compound; symmetry; system; theory; remark; result
Si3N4; -; primary knock-on nitrogen atom, beta-Si3N4 lattice, 182 atoms, 0 K, site with 3 Si nearest neighbours and on no triad axis, knock-on direction ca. 3° off one outgoing bond vector, 3° from a direct hit on a bonded atom and 90° from the c axis, extrapolating to pass 0.1 Å from a Si site after 1.7 Å, single run at recoil energy 46.9 eV; r²SCAN molecular dynamics; -; "potential energy over the perfect crystal's (at 26.1 fs) 25.79 eV; potential energy over the perfect crystal's (at 38.65 fs) 33.34 eV; potential energy over the perfect crystal's (at 59.4 fs) 35.29 eV; potential energy over the perfect crystal's (at 86.71 fs) 28.09 eV; potential energy over the perfect crystal's (at 129.64 fs) 24.83 eV; potential energy over the perfect crystal's (at 195.66 fs) 22.88 eV"
MgO; Fm-3m; primary knock-on oxygen atom, E_PKA = 35.7 eV, one run, T = 0 K, 184 atoms, CN = 6 (Mg), initial velocity along [-0.38 0.53 1], 33° off the PKA→bonded neighbor vector, impact parameter b = 1.1 Å to Mg 1.8 Å ahead; RPBE on r²SCAN geometries; not checked against measurements; potential energy over the perfect crystal's (at the trajectory's highest frame) 27.53 eV
Si; Fd-3m; primary knock-on silicon atom, PKA bonded to 4 Si, 144-atom supercell, T = 0 K, recoil about 3° off [211] and 22° from the direction to a bonded neighbor, impact parameter 0.9 Å with the Si atom 2.2 Å ahead, single trajectory at a PKA energy of 15.7 eV; r2SCAN meta-GGA; not checked against measurements; potential energy over the perfect crystal's (at the trajectory's highest frame) 13.79 eV
SiC; P63mc; primary knock-on carbon atom, one simulation of a 29.7 eV primary knock-on atom with 4 bonds to silicon on one of the crystallographically distinct 4H sites, supercell of 192 atoms at 0 K, launched in the [0.59 -1 0.41 -0.04] direction, 34° from head-on to a bonded atom, along a line missing the carbon atom 3.0 Å ahead by 0.4 Å; r²SCAN molecular dynamics; -; potential energy over the perfect crystal's (at 272.57 fs) 17.54 eV
AlN; P63mc; primary knock-on nitrogen atom, wurtzite phase, primary knock-on atom with 4 Al nearest neighbors, 192-atom simulation cell, T = 0 K, initial velocity toward one of them ~3° off the bond, 3° from the vector to a nearest neighbor and 71° from the c-axis, aimed 0.1 Å wide of the Al atom 1.9 Å ahead, one 39.1 eV recoil event; r²SCAN molecular dynamics; -; "potential energy over the perfect crystal's (at 26.35 fs) 16.98 eV; potential energy over the perfect crystal's (at 40.26 fs) 26.26 eV; potential energy over the perfect crystal's (at 58.84 fs) 25.96 eV; potential energy over the perfect crystal's (at 87.05 fs) 25.14 eV; potential energy over the perfect crystal's (at 132.45 fs) 25.49 eV; potential energy over the perfect crystal's (at 194.77 fs) 22.26 eV"
Al2O3; -; primary knock-on aluminum atom, corundum, PKA CN = 6 (O), N = 190 atoms, T = 0 K, impulse ~3° off [0001] and 46° off a PKA→ligand vector, impact parameter b = 0.1 Å for the Al atom 2.6 Å ahead, one MD run with E_PKA = 27.1 eV; r²SCAN molecular dynamics; -; "potential energy over the perfect crystal's (at 3.23 fs) 2.41 eV; potential energy over the perfect crystal's (at 4.86 fs) 5.60 eV; potential energy over the perfect crystal's (at 7.41 fs) 11.96 eV; potential energy over the perfect crystal's (at 11.43 fs) 17.12 eV; potential energy over the perfect crystal's (at 16.98 fs) 11.91 eV; potential energy over the perfect crystal's (at 23.99 fs) 9.66 eV"
ordered Si0.5Ge0.5; F-43m; primary knock-on silicon atom, E_recoil = 10.9 eV, single run, T = 0 K, N = 144 atoms, CN = 4 (Ge), PKA direction [0.34 0.92 -1], 49° off the PKA→Ge bond vector, impact parameter b = 1.0 Å to Si 3.8 Å ahead; r2SCAN meta-GGA; not checked against measurements; potential energy over the perfect crystal's (at the trajectory's highest frame) 9.51 eV
SiO2; -; primary knock-on oxygen atom, α-quartz type, PKA coordinated by 2 Si, 180-atom supercell, 0 K, recoil direction [-0.37 -0.63 1 -0.83], 23° from the direction to a bonded neighbor, impact parameter 0.6 Å with the Si atom 1.5 Å ahead, PKA energy 35.7 eV, single trajectory; r²SCAN molecular dynamics; -; "potential energy over the perfect crystal's (at 2.71 fs) 11.54 eV; potential energy over the perfect crystal's (at 3.84 fs) 19.15 eV; potential energy over the perfect crystal's (at 5.88 fs) 11.98 eV; potential energy over the perfect crystal's (at 8.65 fs) 8.72 eV; potential energy over the perfect crystal's (at 12.55 fs) 12.45 eV; potential energy over the perfect crystal's (at 19 fs) 14.41 eV"